First-principles data

* monoclinic InGa5Te6 (space group Cm, monoclinic): LDA (remark: doubtful: it includes the strain energy of another functional's geometry) formation energy per atom -0.29 eV atom⁻¹